r²SCAN gives Fe4Ge (I4/m, #87) a closest Fe–Fe contact distance of 2.48 Å and a shortest Fe–Ge distance of 2.55 Å.
r²SCAN gives Ca5NbN5 (Cm, #8) a shortest Nb–N distance of 1.92 Å and a shortest Ca–N distance of 2.30 Å.
r²SCAN predicts that Ca4Pt2N (I4/mmm, #139) has a shortest Ca–N distance of 2.33 Å and a shortest Ca–Pt distance of 2.87 Å.
r²SCAN predicts that Ca2OClF (C2/m) has a shortest Ca–O distance of 2.12 Å, a shortest Ca–F distance of 2.27 Å and a shortest Ca–Cl distance of 2.88 Å.
r²SCAN gives CuRh3O6 (Cmmm, #65) a shortest Rh–O distance of 1.89 Å and a shortest Cu–O distance of 2.05 Å.
r²SCAN+U+rVV10 predicts that Cs2PbCrBr6 (I4/mmm, #139) has a shortest Cr–Br distance of 2.53 Å, a shortest Pb–Br distance of 2.94 Å and a shortest Cs–Br distance of 3.94 Å.
r²SCAN+rVV10 gives NaSrGaP2 (C2/m, #12) a shortest Ga–P distance of 2.42 Å, a shortest Na–P distance of 2.69 Å and a shortest Sr–P distance of 2.99 Å.
r²SCAN+U predicts that Na2UCl6 (P42/mnm, #136) has a shortest U–Cl distance of 2.64 Å and a shortest Na–Cl distance of 2.79 Å.
r²SCAN predicts that NiRh3 (Pmmm, #47) has a closest Rh–Rh contact distance of 2.58 Å and a shortest Ni–Rh distance of 2.62 Å.
r²SCAN+rVV10 gives IrOF2 (Pca21, #29) a shortest Ir–F distance of 1.87 Å and a shortest Ir–O distance of 1.94 Å.
r²SCAN predicts that AgCuGaF6 (C2/c, #15) has a shortest Ga–F distance of 1.85 Å, a shortest Cu–F distance of 1.93 Å and a shortest Ag–F distance of 2.37 Å.
r²SCAN gives Ca5As4P4 (C2/m, #12) a closest P–P contact distance of 2.15 Å, a shortest As–P distance of 2.29 Å, a shortest Ca–As distance of 2.95 Å and a shortest Ca–P distance of 2.95 Å.
r²SCAN predicts that K3ZnF6 (P-1, #2) has a shortest Zn–F distance of 1.85 Å and a shortest K–F distance of 2.52 Å.
r²SCAN predicts that GdYAg2O4 (P-3m1, #164) has a shortest Ag–O distance of 2.05 Å, a shortest Y–O distance of 2.29 Å and a shortest Gd–O distance of 2.31 Å.
r²SCAN gives LiVO2(IO3)2 (P21/c, #14) a shortest V–O distance of 1.62 Å, a shortest I–O distance of 1.79 Å and a shortest Li–O distance of 2.03 Å.
r²SCAN predicts that EuPd2In7 (I4/mmm) has a shortest Pd–In distance of 2.74 Å and a shortest Eu–In distance of 3.28 Å.